Simulation summary

We ran DD-PBE0 on HSE06 geometries on the La_Zr-N_O complex in baddeleyite (zirconia) (charge +3, spin 1/2, on the O site with 3 Zr at a mean 2.09 Å, about C1 symmetry, nucleus: Zr with 7 O at 2.04 to 2.31 Å, 3.08 Å from the atom with the most spin) (remark: the isotropic part is numerically unsure by about 3 MHz; the isotropic part lacks core polarization) and found that its isotropic component of the ⁹¹Zr hyperfine tensor is -16.3 MHz.
When the W_Hf-V_O complex in HZO (space group Pc) (polar orthorhombic phase, Hf and Zr in alternate (001) planes, charge -1, spin 1/2, on the O site with 1 Hf and 2 Zr at a mean 2.11 Å, about C1 symmetry, nucleus: Zr with 6 O at 2.15 to 2.40 Å and 1 W at 2.81 Å, 2.81 Å from the atom with the most spin) is calculated with DD-PBE0 on HSE06 geometries (remark: hardly checked against measurements for such a metal; this charge is never the stable one; the ground state is unsure; the isotropic part is numerically unsure by about 3 MHz; the isotropic part lacks core polarization), the isotropic component of the ⁹¹Zr hyperfine tensor is 17.2 MHz.